Computed values

Compound; Symmetry; Case; Method; Result
beta-tridymite SiO2; P63/mmc; +2.25% shear strain between [0001] and [1-100]; PBE; "mean distance to the nearest neighbour 1.615 Å; shortest distance from Si to its first shell of neighbours 1.612 Å; longest distance from Si to its first shell of neighbours 1.620 Å"
LuYGa2O6; Imm2; on the lattice of LuYAl2O6; r2SCAN; "mean distance to the nearest neighbour 1.951 Å; mean distance from the Ga site to its 6 nearest neighbours 1.909 Å"
WNBr; -; free-standing 2D crystal; PBE; "mean distance to the nearest neighbour 2.257 Å; height between the outermost atoms 2.824 Å; lattice constant a 3.203 Å; mean distance from the W site to its 3 nearest neighbours 2.003 Å"
GaInSSe; -; free-standing 2D crystal, +2% uniaxial strain along the shortest lattice vector, other dimensions fixed; PBE; "mean distance to the nearest neighbour 2.532 Å; height between the outermost atoms 5.007 Å; shortest distance from Ga to its first shell of neighbours 2.436 Å; longest distance from Ga to its first shell of neighbours 2.645 Å"
PbGeTi2O6; No. 107; -3% biaxial strain in (001), no Poisson relaxation; PBE; "mean distance to the nearest neighbour 1.937 Å; shortest distance from Ti to its first shell of neighbours 1.729 Å; longest distance from Ti to its first shell of neighbours 1.729 Å"
Hf2Te2P; -; free-standing 2D crystal; r2SCAN; "mean distance to the nearest neighbour 2.723 Å; height between the outermost atoms 6.524 Å; lattice constant a 3.819 Å; mean distance from the Hf site to its 6 nearest neighbours 2.748 Å"
NiAsS3; C2/m; on the lattice of NiPS3; rev-vdW-DF2; "mean distance to the nearest neighbour 2.293 Å; mean distance from the As site to its 4 nearest neighbours 2.390 Å"
TaZrGe2; No. 25; lattice fixed to that of ZrTaSi2; PBE; "mean distance to the nearest neighbour 2.668 Å; mean distance from the Ge site to its 12 nearest neighbours 2.916 Å"
ReMoS2Se2; -; free-standing 2D crystal, biaxially strained in plane by +1.6%; PBE; "mean distance to the nearest neighbour 2.440 Å; height between the outermost atoms 3.413 Å; shortest distance from Mo to its first shell of neighbours 2.406 Å; longest distance from Mo to its first shell of neighbours 2.606 Å"
CdSrPCl; No. 25; lattice fixed to that of CaCdPCl; PBE; "mean distance to the nearest neighbour 2.677 Å; mean distance from the Sr site to its 2 nearest neighbours 2.708 Å"
BN (boron nitride); -; free-standing 2D crystal, biaxially strained in plane by +1%; PBE; "mean distance to the nearest neighbour 1.464 Å; height between the outermost atoms 0.000 Å; shortest distance from N to its first shell of neighbours 1.464 Å; longest distance from N to its first shell of neighbours 1.464 Å"
zinc-blende ZnS; No. 216; +1% biaxial strain in (001), no Poisson relaxation; PBEsol; "mean distance to the nearest neighbour 2.334 Å; shortest distance from Zn to its first shell of neighbours 2.334 Å; longest distance from Zn to its first shell of neighbours 2.334 Å"